Computed values

| compound | space group | case | method | remark | smallest-magnitude principal value of the ¹³C hyperfine tensor [MHz] | ¹³C hyperfine tensor eigenvalue with the second-largest absolute value [MHz] | ¹³C hyperfine principal value Azz (largest in magnitude) [MHz] | core contribution to A_iso(¹³C) [MHz] |
|---|---|---|---|---|---|---|---|---|
| 4H-SiC | P63mc | B on C's site next to Mg on Si's site, 4H polytype, charge 0, spin 1/2, on the hexagonal site of Si and the quasi-cubic site of C, about C1 symmetry, nucleus: C with 3 Si at 1.86 Å and 1 Mg at 2.15 Å, with the most spin | DFT-HSE06 | this charge is never the stable one | -3.68 | -3.92 | 134 | -53.2 |
| carbon (C) | #227 | W substitutional, charge 0, spin 1, about Td symmetry, nucleus: C with 4 C at 1.54 to 1.56 Å, 2.96 Å from the atom with the most spin, mean of 12 alike | DFT-HSE06 | - | -0.38 | -0.46 | 1.55 | 0.17 |